{"formula": "MeSO3H adsorbed on Si(100)-(2×1), with one Cl on each dimer atom", "case": "coverage 0.85 per nm², intact", "xc": "HSE06-D3//r²SCAN+rVV10", "remark": "not checked against measurements", "energy of adsorption, negative when adsorption is favorable [eV]": -0.32}
{"formula": "amorphous multicomponent oxide with In, Ga and Zn cations in a mole ratio of 5:1:6", "case": "O atom (neighbours Zn at 1.88 Å (which has 4 O), Zn at 1.94 Å (4 O), Zn at 2.00 Å (4 O), In at 2.20 Å (6 O); 2.39 Å from the defect) at interstitial H (charge 0; as H on metal; nearest metals Zn at 1.7 Å, In at 2.3 Å, In at 2.5 Å, In at 3.1 Å and Zn at 3.2 Å)", "xc": "HSE06 on r²SCAN geometries", "remark": "a learned potential made the glass; the structure isn't a minimum in HSE06; this form is never the stable one in HSE06", "¹⁷O Fermi contact term [MHz]": -29.3, "smallest-magnitude principal value of the ¹⁷O hyperfine tensor [MHz]": -10.9, "¹⁷O hyperfine principal value (intermediate in magnitude) [MHz]": -11.0, "largest-magnitude principal value of the ¹⁷O hyperfine tensor [MHz]": -65.9}
{"formula": "GaAs (F-43m) with Te on 3.12% of the As sites (6.9×10²⁰ cm⁻³)", "case": "periodic array of neutral dopants, at the undoped r2SCAN lattice, no spin-orbit coupling", "xc": "HSE06 on r²SCAN geometries", "remark": "not checked against measurements", "valence-band shift ΔE_v relative to the undoped crystal, aligned at the host cores [eV]": -0.056, "valence-band-edge spectral weight after doping [%]": 100, "Te contribution to the valence band maximum [%]": 2.9, "E_C(doped) − E_C(undoped) with the host cores aligned [eV]": -0.039, "spectral weight retained by the conduction band edge [%]": 97, "Te share of the CB edge [%]": 0.7}
{"formula": "low-density a-InGaZnO4 model with ρ = 4.75 g·cm⁻³", "case": "O atom (bonded to 1 In and 3 Zn; 3.38 Å from the defect) at interstitial H (charge +1; as a hydroxyl; nearest metals In at 2.6 Å, In at 2.7 Å, Zn at 3.0 Å, Zn at 3.6 Å and Zn at 3.8 Å)", "xc": "HSE06 on r²SCAN geometries", "remark": "such values missed their lab check; a learned potential made the glass", "¹⁷O C_Q [MHz]": -3.41}